Calculated properties

HSE06 run on ClCuIO2Sr2 (I4mm), neutral V_O, pure-element reservoirs, 35-atom supercell (remark: doubtful: it includes the strain energy of another functional's geometry) finished: defect formation enthalpy ΔHf = 1.88 eV
r2SCAN+D4+SOC run on Cd7HgS4Se4 (P1), neutral V_Cd (site 3 of 7), pure-element reservoirs, 32-atom supercell (remark: doubtful: it includes the strain energy of another functional's geometry) finished: defect formation enthalpy ΔHf = 4.15 eV
PBEsol run on Ca2Cu3Ga4In (P-4m2), neutral Ga_Ca, pure-element reservoirs, 30-atom supercell finished: defect formation enthalpy ΔHf = 1.87 eV
PET-OMAD-S (machine-learned potential) run on C2Ge7Sn (I-4m2), neutral V_Ge (site 2 of 4), pure-element reservoirs, 50-atom supercell finished: defect formation enthalpy ΔHf = 0.19 eV
LDA run on Al (P31m), neutral V_Al (site 3 of 4), pure-element reservoirs, 54-atom supercell (remark: doubtful: it includes the strain energy of another functional's geometry) finished: defect formation enthalpy ΔHf = 0.73 eV
WC run on CMn6N2 (P-31m), neutral V_Mn, pure-element reservoirs, 27-atom supercell (remark: doubtful: it includes the strain energy of another functional's geometry) finished: defect formation enthalpy ΔHf = 2.12 eV
LDA run on GeP3Te4Y8 (R-3m), neutral Te_i, pure-element reservoirs, 32-atom supercell (remark: doubtful: it includes the strain energy of another functional's geometry) finished: defect formation enthalpy ΔHf = 1.74 eV
PBEsol run on In4Pd3Pt (R3), neutral V_Pt, pure-element reservoirs, 32-atom supercell finished: defect formation enthalpy ΔHf = 1.25 eV